Computed values

double perovskite barium yttrium niobate, -4.5% axial strain in the [111] direction by PBEsol (remark: doubtful) -> directional harmonic mean hole mass ⟨1/m_h*⟩⁻¹ 1.351 m0